First-principles data

At the RPBE//r²SCAN+rVV10 level, the reaction N-H* + TiI4 → N-TiI3* + HI (first ligand exchange) on TiN(111), with a full layer of NH in the places of the next N (0.93 nm² cell) (remark: r2SCAN+rVV10 missed its lab check on barriers; a higher saddle may lie on the way; crowded by its periodic images; no saddle was found; the path ends above the lowest product, and the step's own rise may be far lower) shows a maximum uphill energy along the full pathway through desorption, from any state to any later one of 0.88 eV. According to rev-vdW-DF2//r²SCAN+rVV10, the ligand transfer F* + SnCl4 → Cl* + SnFCl3, which hands Cl to a top Ga atom (originally bonded to 3 F and 2 O) on fluorine-passivated β-Ga₂O₃(010) with 11.6 fluorine atoms per nm² (1.37 nm² cell) (remark: r2SCAN+rVV10 missed its lab check on barriers; a higher saddle may lie on the way; a lower path may exist; a more strongly bound state lies off this path; the barrier may be largely the molecule's release from another site; the surface is metastable, as it has a lower form) has an effective activation energy Ea,eff (largest uphill climb from any state to a later one, desorption included) of 1.06 eV. At the RPBE//r²SCAN+rVV10 level, the etch step *Ru + *F → RuF(g) (the Ru is an adatom, and takes F from the terrace) on F-covered Ru(101̄0) (1.1 F atoms per nm² on the terrace) (0.92 nm² cell) (remark: not checked against measurements; its electronic state is in doubt; r2SCAN+rVV10's magnetism here may be an artefact; the open-shell product is less sure; the saddle may be that of another motion) shows an effective activation energy Ea,eff (largest uphill climb from any state to a later one, desorption included) of 5.11 eV. According to r²SCAN+rVV10 on rescaled rev-vdW-DF2 geometries, inward migration of H at the (111) surface of ferromagnetic Ni (the most weakly bound atom of an adsorbed layer of 10.5 H atoms/nm² (5 per cell), with the others left on the surface, from its most stable site up to 2.15 Å deep to that 2.15 to 4.3 Å deep) (remark: not checked against measurements) has an overall barrier height excluding zero-point energy of 0.53 eV. At the RPBE on rescaled rev-vdW-DF2 geometries level, inward diffusion of F at the stepped Mo(321) surface (the most weakly bound atom of an adsorbed layer of 10.8 F atoms/nm² (6 per cell), with the others left on the surface, from its most stable site up to 2.15 Å deep to that 2.15 to 4.3 Å deep) (remark: not checked against measurements) shows an overall barrier height excluding zero-point energy of 0.71 eV. At the HSE06-D3(BJ)//r²SCAN+rVV10 level, the reaction O-H* + O-Ti(OiPr)3* → (O)2Ti(OiPr)2* + iPrOH (later ligand exchange; following O-H* + Ti(OiPr)4 → O-Ti(OiPr)3* + iPrOH; the grafted Ti is bonded to two O and one OH of the surface) on hydroxylated monoclinic-phase HfO₂(001) at 7.6 bridging OH per nm² (1.06 nm² cell) (remark: r2SCAN+rVV10 missed its lab check on barriers; the path ends above the lowest product, and the step's own rise may be far lower) shows a maximum rise in energy from any state to a later one on the full reaction and desorption profile of 1.62 eV. At the RPBE//r²SCAN+rVV10 level, the reaction O-H* + SnMe(NMe2)3 → O-SnMe(NMe2)2* + HNMe2 (first ligand exchange) on hydroxylated α-Al₂O₃(0001) (15.3 bridging OH nm⁻²) (1.37 nm² cell) (remark: r2SCAN+rVV10 missed its lab check on barriers; includes a rearrangement after desorption) shows a maximum rise in energy from any state to a later one on the full reaction and desorption profile of 1.58 eV. According to BEEF-vdW on rescaled rev-vdW-DF2 geometries, outward diffusive transport of B at the mixed Co–Si termination of CoSi₂(110) (1.2 B atoms/nm², from its most stable site up to 2.15 Å deep to that on the surface) (remark: not checked against measurements; a host atom moved far off its site) has an overall barrier height excluding zero-point energy of 0.34 eV. According to rev-vdW-DF2, outward diffusive transport of oxygen at the stepped (211)-oriented Ir surface (the most weakly bound atom of an adsorbed layer of 15.1 O atoms/nm² (11 per cell), with the others left on the surface, from its most stable site 2.15 to 4.3 Å deep to that up to 2.15 Å deep) (remark: not checked against measurements) has an overall barrier height excluding zero-point energy of 1.72 eV, a change in the energy barrier on including zero-point energy of -0.06 eV and a frequency factor at 300 °C of 1.5e+13 s⁻¹. According to HSE06-D3(BJ)//r²SCAN+rVV10 with a ωB97M-V cluster correction, the etch step (*O)3SiCl + HCl(g) + H2O(g) → (*O)2SiCl2 + *OH + H2O(g) (HCl breaking the Si-O back bond, with H2O as the proton's relay) on (101) surface of α-cristobalite SiO₂ with a single-silanol density of 4.9 nm⁻² (1.63 nm² cell) (remark: r2SCAN+rVV10 missed its lab check on barriers; a better way to the gas may need less; a higher saddle may lie on the way; a lower path may exist; a proton is already shared or passed in the adsorbed state) has a largest forward energy span between any two states of the reaction profile, including desorption of 2.28 eV. According to BEEF-vdW on rescaled rev-vdW-DF2 geometries, O out-diffusion at Sc-terminated ScSi(010) (axes c < a < b, the most weakly bound atom of an adsorbed layer of 5.2 O atoms/nm² (3 per cell), with the others left on the surface, from its most stable site 2.15 to 4.3 Å deep to that up to 2.15 Å deep) (remark: not checked against measurements; metastable, as a structure with a displaced host atom lies lower; the saddle leads to a state with a displaced host atom) has an overall barrier height excluding zero-point energy of 0.75 eV. According to HSE06-D3(BJ)//r²SCAN+rVV10, the reaction O-H* + TiCl4 → O-TiCl3* + HCl (first ligand exchange) on hydroxylated rutile SnO₂(110) with terminal OH at 4.7 nm⁻² and bridging OH at 4.7 nm⁻² (1.29 nm² cell) (remark: r2SCAN+rVV10 missed its lab check on barriers; includes a rearrangement after desorption; sensitive to the slab's thickness; the saddle may be that of another motion) has a maximum uphill energy along the full pathway through desorption, from any state to any later one of 1.01 eV. According to RPBE//r²SCAN+rVV10, the reaction O-H* + Zr(NMe2)4 → O-Zr(NMe2)3* + HNMe2 (first ligand exchange) on amorphous InGaZnO4 with 6.9 OH per nm² (1.16 nm² cell) (remark: r2SCAN+rVV10 missed its lab check on barriers; no saddle was found; one patch of a glass that a learned potential made; the barrier from the intact adsorbed state is unknown; the path ends above the lowest product, and the step's own rise may be far lower) has a maximum rise in energy from any state to a later one on the full reaction and desorption profile of 0.00 eV. According to BEEF-vdW on rescaled rev-vdW-DF2 geometries, hydrogen in-diffusion at Pd(111) (the most weakly bound atom of an adsorbed layer of 15.1 H atoms/nm² (9 per cell), with the others left on the surface, from its most stable site on the surface to that up to 2.15 Å deep) (remark: not checked against measurements) has an overall barrier height excluding zero-point energy of 0.38 eV. At the RPBE on rescaled rev-vdW-DF2 geometries level, outward diffusive transport of C at the mixed Si–Ti termination of TiSi(210) (axes b < c < a, 1.0 C atoms/nm², from its most stable site 2.15 to 4.3 Å deep to that up to 2.15 Å deep) (remark: not checked against measurements) shows an overall barrier height excluding zero-point energy of 1.36 eV. According to BEEF-vdW on rescaled rev-vdW-DF2 geometries, phosphorus in-diffusion at Nb(110) (1.6 P atoms/nm², from its most stable site on the surface to that 2.15 to 4.3 Å deep) (remark: not checked against measurements) has an overall barrier height excluding zero-point energy of 3.49 eV. At the RPBE//r²SCAN+rVV10 level, the etch step *TaO + *Cl → TaOCl(g) (the Ta is an adatom, and takes Cl from the terrace) on Ta(110) with 0.8 Cl per nm² on its terrace (1.23 nm² cell) (remark: not checked against measurements; its electronic state is in doubt; the open-shell product is less sure) shows an effective activation energy Ea,eff (largest uphill climb from any state to a later one, desorption included) of 4.57 eV. According to RPBE on rescaled rev-vdW-DF2 geometries, F in-diffusion at Ni/Si-terminated NiSi(111) (axes b < a < c, the most weakly bound atom of an adsorbed layer of 10.4 F atoms/nm² (8 per cell), with the others left on the surface, from its most stable site on the surface to that up to 2.15 Å deep) (remark: not checked against measurements; metastable, as a structure with a displaced host atom lies lower; the saddle leads to a state with another adatom moved) has an overall barrier height excluding zero-point energy of 3.38 eV. At the ωB97M-V//r²SCAN+rVV10 level, the ligand transfer F* + SiCl4 → Cl* + SiFCl3, which hands Cl to a top Mg atom (originally bonded to 5 F) on MgF₂ (110) (1.58 nm² cell) (remark: r2SCAN+rVV10 missed its lab check on barriers; a more strongly bound state lies off this path) shows an effective activation energy Ea,eff (largest uphill climb from any state to a later one, desorption included) of 0.68 eV. According to ωB97M-V//r²SCAN+rVV10, the ligand transfer F* + Si(CH3)4 → CH3* + SiF(CH3)3, which hands CH3 to a top Ga atom (originally bonded to 3 N and 3 F) on GaN(0001) with 0.75 ML F (relative to top-layer Ga) (1.40 nm² cell) (remark: r2SCAN+rVV10 missed its lab check on barriers; a higher saddle may lie on the way; a more strongly bound state lies off this path; other bonds change too; the polar slab has an unscreened field) has an effective activation energy Ea,eff (largest uphill climb from any state to a later one, desorption included) of 0.92 eV. At the r²SCAN+rVV10 on rescaled rev-vdW-DF2 geometries level, inward diffusion of Cl at the Al/Sc-terminated Al3Sc(111) surface (1.1 Cl atoms/nm², from its most stable site on the surface to that 2.15 to 4.3 Å deep) (remark: not checked against measurements; the saddle leads to a state with a displaced host atom) shows an overall barrier height excluding zero-point energy of 5.62 eV. At the r²SCAN+rVV10 level, the ligand transfer F* + B(CH3)3 → CH3* + BF(CH3)2, which hands CH3 to a top Zn atom (originally bonded to 4 F and 1 O) on fluorinated w-ZnO(101̄0) (11.9 F/nm²) (1.34 nm² cell) (remark: this method missed its lab check on barriers; a more strongly bound state lies off this path; the surface is metastable, as it has a lower form) shows an effective activation energy Ea,eff (largest uphill climb from any state to a later one, desorption included) of 0.62 eV. According to ωB97M-V//r²SCAN+rVV10, the ligand transfer F* + B(CH3)3 → CH3* + BF(CH3)2, which hands CH3 to a top Al atom (originally bonded to 5 F) on (112̄0) face of alpha-AlF₃ (1.39 nm² cell) (remark: r2SCAN+rVV10 missed its lab check on barriers; a more strongly bound state lies off this path) has an effective activation energy Ea,eff (largest uphill climb from any state to a later one, desorption included) of 0.86 eV. At the rev-vdW-DF2//r²SCAN+rVV10 level, the ligand transfer F* + Al(C2H5)3 → C2H5* + AlF(C2H5)2, which hands C2H5 to a top Zr atom (originally bonded to 5 F and 3 O) on fluorinated (1̄11) surface of monoclinic ZrO₂ with 18.0 F atoms per nm² (1.33 nm² cell) (remark: r2SCAN+rVV10 missed its lab check on barriers; a higher saddle may lie on the way; a lower path may exist; a more strongly bound state lies off this path; the starting site has a lower form; the surface is metastable, as it has a lower form) shows an effective activation energy Ea,eff (largest uphill climb from any state to a later one, desorption included) of 1.30 eV.